Compound & Case & Method & Remark & Result \\
\hline
α-cristobalite SiO2(101) with 4.9 single silanols per nm² & C atom (in C6H19AlN3; bonded to 3 H and N; C-N 1.48 Å; one of 2 alike) of reacted Al(NMe2)3 (turned into C6H19AlN3 (with H from the slab, on O)), coverage 0.61 per nm² & r2SCAN+rVV10 & other products may be lower & r(C-H) 1.09 Å; height above the topmost non-hydrogen atom of the adsorbate-free surface 2.0 Å \\
Ir(111)-(2×2) with 0.25 ML of O in fcc sites & C atom (in CH3; bonded to 3 H, and to Ir of the surface; one of 2 alike) of reacted InMe3 (split into CH3In (on Ir) and 2 × CH3 (on Ir)), surface concentration Γ = 0.98 nm⁻² & r2SCAN+rVV10 & other products may be lower & r(C-H) 1.09 Å; C–Ir(surf) bond length 2.11 Å; height above the topmost non-hydrogen atom of the adsorbate-free surface 1.0 Å \\
Si(100)-(2×1) with the dangling bond of every dimer atom saturated by one Cl & C atom (in C2H5; bonded to 3 H and C) of reacted AlEt3 (split into C4H10AlCl (with Cl from the slab, with no bond to the surface) and C2H5 (on Si)), surface concentration Γ = 0.85 nm⁻² & r2SCAN+rVV10 & other products may be lower & r(C-H) 1.09 Å; d(C–C) 1.52 Å; height above the topmost non-hydrogen atom of the adsorbate-free surface 0.3 Å \\
clean Ru(0001) & C atom (in C6H14N; bonded to H, N and 2 C; one of 2 alike) of the adsorbed product of the step SiH3(NiPr2) → SiH3* + NiPr2*, surface concentration Γ = 0.99 nm⁻² & r2SCAN+rVV10 & the product may have lower forms & r(C-H) 1.12 Å; r(C-N) 1.47 Å; d(C–C) 1.53 Å; height above the topmost non-hydrogen atom of the adsorbate-free surface 2.8 Å \\
gaseous tris(acetylacetonato)rhodium (Rh(acac)3) & C atom (bonded to H and 2 C; one of 3 alike), isolated molecule & r2SCAN+rVV10 & - & r(C-H) 1.08 Å; d(C–C) 1.40 Å \\
clean W(110) & C atom (bonded to H and 2 N, and to W of the surface) of intact adsorbed imidazole, surface concentration Γ = 0.88 nm⁻² & r2SCAN+rVV10 & - & r(C-H) 1.10 Å; shortest C–N bond 1.46 Å; largest bonded C–N distance 1.51 Å; C–W(surf) bond length 2.21 Å; height above the topmost non-hydrogen atom of the adsorbate-free surface 2.0 Å \\
bare Mo(110) & C atom (bonded to H and 2 C, and to 2 Mo of the surface; one of 2 alike) of intact adsorbed pyrrole, coverage 0.89 per nm² & r2SCAN+rVV10 & - & r(C-H) 1.08 Å; smallest bonded C–C distance 1.47 Å; max. C-C bond distance 1.48 Å; shortest C–Mo_surf bond distance 2.39 Å; largest C(adsorbate)–Mo(surface) bond distance 2.45 Å; height above the topmost non-hydrogen atom of the adsorbate-free surface 2.1 Å \\
OH-terminated amorphous InGaZnO$_{4}$ (6.9 OH nm⁻²) & C atom (bonded to H and 2 C) of intact adsorbed hexafluoroacetylacetone (enol), surface concentration Γ = 0.86 nm⁻² & r2SCAN+rVV10 & one small patch, and a learned potential made the glass; the surface is metastable, as it has a lower form; at best metastable, as a reacted form is lower; a bond of the surface opens & r(C-H) 1.08 Å; smallest bonded C–C distance 1.33 Å; max. C-C bond distance 1.50 Å; height above the topmost non-hydrogen atom of the adsorbate-free surface 1.4 Å \\
amorphous Al2O3 with 7.2 OH per nm² & C atom (bonded to 2 H, C and Ru) of intact adsorbed RuCpEt(CO)2, coverage 0.90 per nm² & r2SCAN+rVV10 & one small patch, and a learned potential made the glass; the surface is metastable, as it has a lower form & r(C-H) 1.09 Å; d(C–C) 1.52 Å; r(C-Ru) 2.17 Å; height above the topmost non-hydrogen atom of the adsorbate-free surface 0.8 Å \\
monoclinic HfO$_{2}$(-111) hydroxylated to 2.3 bridged and 2.3 terminal OH groups/nm² & C atom (in C8H13HfO; bonded to 3 H and C) of the adsorbed product of the step O-H* + Hf(MeCp)2Me(OMe) → O-Hf(MeCp)Me(OMe)* + MeCpH, surface concentration Γ = 0.76 nm⁻² & r2SCAN+rVV10 & the product may have lower forms & r(C-H) 1.09 Å; d(C–C) 1.49 Å; height above the topmost non-hydrogen atom of the adsorbate-free surface 2.3 Å \\
bare TiN(100) & C atom (bonded to 2 H, C and S) of intact adsorbed EtSH, coverage 0.86 per nm² & r2SCAN+rVV10 & - & r(C-H) 1.09 Å; d(C–C) 1.52 Å; r(C-S) 1.83 Å; height above the topmost non-hydrogen atom of the adsorbate-free surface 3.2 Å \\
H:Si$_{0.5}$Ge$_{0.5}$(100)-(2×1) with both atoms of every dimer singly H-terminated & C atom (in C2H5O; bonded to 2 H, O and C) of reacted MeCHO (turned into C2H5O (with H from the slab, on Si)), surface concentration Γ = 0.82 nm⁻² & r2SCAN+rVV10 & one random arrangement of the alloy; other products may be lower & r(C-H) 1.10 Å; r(C-O) 1.43 Å; d(C–C) 1.51 Å; height above the topmost non-hydrogen atom of the adsorbate-free surface 1.8 Å \\